Formula & Symmetry & Theory & Result \\
\hline
Pd2PtAu2 & R-3m & DFT (r2SCAN) & N(EF) including spin-orbit coupling 1.08 per eV per atom \\
La4As2PTe & P2/m & r²SCAN+rVV10 & N(EF) including spin-orbit coupling 0.27 per eV per atom \\
Ca3Ag2Au9 & Immm & DFT (r2SCAN) & N(EF) including spin-orbit coupling 0.26 per eV per atom \\
WFe2Ni & P4/mmm & DFT (r2SCAN) & N(EF) including spin-orbit coupling 0.47 per eV per atom; cohesive energy with SOC 5.14 eV per atom \\
ZrInBi & P4/nmm & r²SCAN+rVV10 & N(EF) including spin-orbit coupling 0.47 per eV per atom \\
MnAu4Zn & C2/m & DFT (r2SCAN) & N(EF) including spin-orbit coupling 0.30 per eV per atom \\
Y5Si2Sb & I4/mcm & DFT (r2SCAN) & N(EF) including spin-orbit coupling 0.71 per eV per atom \\
Sc3AgAu & Cmcm & DFT (r2SCAN) & N(EF) including spin-orbit coupling 0.72 per eV per atom \\
Y2GaSn & P21/m & DFT (r2SCAN) & N(EF) including spin-orbit coupling 0.65 per eV per atom \\
TaNi8 & I4/mmm & DFT (r2SCAN) & N(EF) including spin-orbit coupling 1.05 per eV per atom; cohesive energy with SOC 5.02 eV per atom \\
Sr3Au2Zn2P4 & P-3m1 & DFT (r2SCAN) & N(EF) including spin-orbit coupling 0.05 per eV per atom \\
PtIn & C2/m & DFT (r2SCAN) & N(EF) including spin-orbit coupling 0.33 per eV per atom \\
Hf4GaC2Bi & P-6m2 & DFT (r2SCAN) & N(EF) including spin-orbit coupling 0.26 per eV per atom \\
SnSe & Fmm2 & r²SCAN+rVV10 & N(EF) including spin-orbit coupling 0.05 per eV per atom \\
Ba12PtAu6 & R-3 & DFT (r2SCAN) & N(EF) including spin-orbit coupling 0.82 per eV per atom \\
LaPd3Sn2 & C2/m & DFT (r2SCAN) & N(EF) including spin-orbit coupling 0.49 per eV per atom \\
GaHfS & P4/nmm & DFT (r2SCAN) & N(EF) including spin-orbit coupling 0.36 per eV per atom \\
BaPt2B & Ima2 & DFT (r2SCAN) & N(EF) including spin-orbit coupling 0.47 per eV per atom \\
LaIr3P2 & C2/m & DFT (r2SCAN) & N(EF) including spin-orbit coupling 0.23 per eV per atom; cohesive energy with SOC 5.88 eV per atom \\
ScHfCoZn & P4mm & DFT (r2SCAN) & N(EF) including spin-orbit coupling 0.53 per eV per atom; cohesive energy with SOC 4.39 eV per atom \\
SrPt6B2 & P6/mmm & DFT (r2SCAN) & N(EF) including spin-orbit coupling 0.28 per eV per atom \\
Zr6Ru5Ir & Immm & DFT (r2SCAN) & N(EF) including spin-orbit coupling 0.40 per eV per atom; cohesive energy with SOC 6.61 eV per atom \\
Sr2IrGa7 & P-4m2 & DFT (r2SCAN) & N(EF) including spin-orbit coupling 0.44 per eV per atom \\
AgAu14Bi & P4/mmm & DFT (r2SCAN) & N(EF) including spin-orbit coupling 0.33 per eV per atom \\
TlBa2CuHgO5 & I4mm & DFT (r2SCAN) & N(EF) including spin-orbit coupling 0.15 per eV per atom \\
Ba2Au7Zn12 & P-6 & DFT (r2SCAN) & N(EF) including spin-orbit coupling 0.27 per eV per atom \\
Ta14NbIr & Cmmm & DFT (r2SCAN) & N(EF) including spin-orbit coupling 1.01 per eV per atom; cohesive energy with SOC 7.50 eV per atom \\
Ta2NbIr & P42/mmc & DFT (r2SCAN) & N(EF) including spin-orbit coupling 0.38 per eV per atom; cohesive energy with SOC 7.49 eV per atom \\
Ni5Pt & Amm2 & DFT (r2SCAN) & N(EF) including spin-orbit coupling 1.32 per eV per atom; cohesive energy with SOC 4.64 eV per atom \\
Rb2Ta3MoO12 & R-3m & DFT (r2SCAN) & N(EF) including spin-orbit coupling 0.40 per eV per atom \\
Ca4Cu3Au & Pmm2 & DFT (r2SCAN) & N(EF) including spin-orbit coupling 0.51 per eV per atom \\
HfIr6Al5 & Immm & DFT (r2SCAN) & N(EF) including spin-orbit coupling 0.25 per eV per atom; cohesive energy with SOC 6.18 eV per atom \\